Computed values

Formula, Case, Functional, Remark, Result
phosphorus at the (10-12)[1-210] symmetric tilt grain boundary in hcp ruthenium, areal solute density 1/0.69 nm⁻², RPBE, only its sign in r2SCAN was checked against measurements, "Rice-Wang ΔW_sep per solute, no solute migration to a better surface site after cleavage (< 0 embrittling) -0.14 eV"
low-density a-InGaZnO4 model with ρ = 5.24 g·cm⁻³, "O atom (bonded to 1 In, 1 Ga and 1 Zn; 3.97 Å from the defect) at interstitial H (charge -1; as a hydroxyl; nearest metals Zn at 2.5 Å, In at 2.7 Å, Zn at 2.7 Å, Ga at 3.0 Å and Zn at 3.2 Å)", r²SCAN, "such values missed their lab check; a learned potential made the glass; metals trap two of the electrons, and in HSE06 such forms are almost never as stable as charge +1; includes a lasting rearrangement of the glass; the sign means little, as η is near 1", nuclear quadrupole coupling constant C_Q of ¹⁷O 4.44 MHz; quadrupolar asymmetry 0.96
clean C54-TiSi2(001), "MoO2Cl2 adsorbed on a full inhibitor layer of acetylacetone (enol) (bound by Hacac → C5H7O2* + H*; 2.6 per nm²), less one molecule per cell,, A = 1.57 nm² per cell", transition-state theory on optB88-vdW//r2SCAN+rVV10, not checked against measurements; the slab has a lower form; with estimated vibrations, Arrhenius activation energy for molecular desorption (400 °C) 4.05 eV; log10 of the molecular desorption rate constant in s⁻¹ at 250 °C -19.8; log10 of the molecular desorption rate constant in s⁻¹ at 400 °C -11.1; log10 of the molecular desorption rate constant in s⁻¹ at 550 °C -5.6
amorphous Al2O3 surface with OH at an areal density of 7.2 nm⁻², "surface O atom (bonded to 3 Al; accepting an H bond from O; 2.9 Å below the adsorbate-free surface's top heavy atom) beside reacted CF3COOH (split into C2F3O2 (on Al) and H (on O)), adsorbed at an areal density of 0.90/nm²", r2SCAN+rVV10, "one small patch, and a learned potential made the glass; the surface is metastable, as it has a lower form; other products may be lower", "d_min(O–Al) 1.81 Å; length of the longest oxygen–aluminum bond 1.90 Å; accepted H-bond length (H···acceptor, O donor) 1.61 Å"
CO2* → CO* + O* on Mo(110) precovered with 10.7 × 10¹⁴ CO cm⁻², in-plane cell area 1.12 nm², r2SCAN+rVV10//rev-vdW-DF2, the same calculation in rev-vdW-DF2 missed its lab check on clean surfaces' barriers; the saddle is mainly another motion than the bond's breaking; it binds differently on the clean surface; the top lies below the separated reactants or products, "transition-state energy relative to that on the clean surface, both referenced to the gas phase 1.30 eV"
monoclinic hafnium oxide, "C replacing O, O site surrounded by 3 Hf atoms averaging 2.08 Å away, m_tot(q = +4) = 0 μB, m_tot(q = +3) = 1 μB, q = +3 not in its ground-state configuration", HSE, it has rearranged away from the named sites; such energies were too low in their lab check, "classical (Franck-Condon) emission energy for radiative electron capture at charge +4 1.60 eV; vertical excitation energy from the defect level to the CBM, initial charge state +3 4.26 eV"
the gas-phase dissociative electron attachment e⁻ + Mo(O)EtCl → MoOCl⁻ + C2H5, -, CCSD(T)//ωB97X-D3(BJ), not checked against measurements; some of this molecule's thresholds have a large triples correction; a ground state's spin is unsure, 0 K thermochemical limit for the reaction 1.19 eV
silicon (Si), "C–B complex (C_{i}–B_{Si}), global-minimum configuration found for each charge state", r²SCAN, -, "relaxation volume for q = +1, E_F at the VBM -3.6 Å³; relaxation volume ΔV_rel of the +1 charge state, Fermi energy at the conduction band edge -6.4 Å³; biaxial strain coefficient of the formation energy ((001) plane, tensile strain positive) in charge state +1, Fermi energy at the valence-band maximum 27 meV/%; minimum ∂E_form/∂ε over orientations, uniaxial tension along [110] with lateral relaxation, charge state +1, Fermi level at E_v -44 meV/%; formation energy change per unit tensile strain under [110] uniaxial stress, highest value over orientations, q = +1, E_F at the valence band maximum 70 meV/%"
"HCl-covered GaN(10-10) (9.1 HCl/nm², initially bare)", surface area of 0.99 nm² per cell, HSE06//r2SCAN+rVV10, "a rebuilt layer, which a real surface needn't reach", highest occupied energy level in the top half of the slab with respect to vacuum -8.18 eV; E_CBM − E_vac for the slab's top half -4.56 eV
gas-phase dissociative electron attachment e⁻ + nacnac → CH3NC(CH3)CHC(CH3)NCH2 + H⁻, "parent molecule: the neutral radical of the N,N'-dimethyl-2,4-pentanediiminato ligand", ωB97M-V//ωB97X-D3(BJ), not checked against measurements, 0 K thermochemical limit for the reaction 1.30 eV
gas-phase dissociation SiMe3(CF3) → SiMe2(CF3) + CH3, -, PBE0-D3(BJ)//ωB97X-D3(BJ), not checked against measurements, bond dissociation energy (BDE) at 0 K 3.86 eV
amorphous SiO2 with an areal OH density of 4.1 groups/nm², "reaction O-H* + O-Ru(EtCp)* → (O)2Ru* + EtCpH (later ligand exchange; following O-H* + Ru(EtCp)(dmpd) → O-Ru(EtCp)* + Hdmpd; the grafted Ru is bonded to one O and one OH of the surface; dmpd = 2,4-dimethylpentadienyl), A = 1.45 nm² per surface cell", transition-state theory on ωB97M-V//r2SCAN+rVV10, r2SCAN+rVV10 missed its lab check on barriers; a spin crossing wasn't calculated; may be largely strain; one patch of a glass that a learned potential made; the products lie above the transition state, "decadic logarithm of the kinetic constant for passing over the barrier, k in s⁻¹, at 100 °C -3.1; decadic logarithm of the kinetic constant for passing over the barrier, k in s⁻¹, at 200 °C 0.3; decadic logarithm of the kinetic constant for passing over the barrier, k in s⁻¹, at 300 °C 2.5; decadic logarithm of the kinetic constant for passing over the barrier, k in s⁻¹, at 400 °C 4.0"